Computed values

We ran r²SCAN on a (100)-oriented surface of ordered Mg0.5Zn0.5S in P-4m2, tetragonal and found that its surface energy σ is 0.60 J/m2.

When a (213)-oriented surface of AgZn2AlO4 in I-42m, tetragonal is calculated with r²SCAN (remark: may be polar), the surface energy σ is 1.23 J/m2.

We ran r²SCAN on a (321)-oriented surface of Ba2Cu3Sn5 in Ibam, orthorhombic and found that its surface energy σ is 0.65 J/m2.

We ran r²SCAN on the (221) surface of Hf2TaGe2 in P4/mbm and found that its surface energy σ is 2.07 J/m2.

When a (210)-oriented surface of LiCuO in I4/mmm, tetragonal is calculated with r²SCAN+U, the surface energy σ is 0.62 J/m2.

When a (100)-oriented surface of BaNbS3 in Pm-3m, cubic is calculated with r²SCAN, the surface energy σ is 0.53 J/m2.

We ran r²SCAN on a (11-22)-oriented surface of BaGaIO6 in P312, trigonal and found that its surface energy σ is 0.91 J/m2.

When a (101)-oriented surface of PbPd2O4 in I4_1/a, tetragonal is calculated with GGA-PBEsol, the surface energy σ is 1.08 J/m2.

We ran r²SCAN on a (01-12)-oriented surface of Nb13Pd3 in R-3m, rhombohedral and found that its surface energy σ is 2.22 J/m2.

We ran r²SCAN on a (100)-oriented surface of A15 trichromium silicide and found that its surface energy σ is 2.37 J/m2.

When the (001) surface of ZrRhCu in Cmcm is calculated with r²SCAN, the surface energy σ is 1.89 J/m2.

We ran r²SCAN+rVV10 on a (10-10)-oriented surface of Ca3Ga2O6 in R-3m, rhombohedral (remark: perhaps lowered by a distortion) and found that its surface energy σ is 0.99 J/m2.

When the (130) surface of Pd3Te2 in Cmcm is calculated with r²SCAN, the surface energy σ is 0.53 J/m2.

When a (100)-oriented surface of W2O3I4 in C2/m, monoclinic is calculated with r²SCAN+D4, the surface energy σ is 0.11 J/m2.

When a (001)-oriented surface of arsenopyrite iron arsenic sulfide (NM calculation) is calculated with r²SCAN+rVV10, the surface energy σ is 1.48 J/m2.

When a (10-13)-oriented surface of ordered InSe0.5S0.5 in P3m1, trigonal is calculated with r²SCAN+rVV10 (remark: perhaps lowered by a distortion), the surface energy σ is 0.29 J/m2.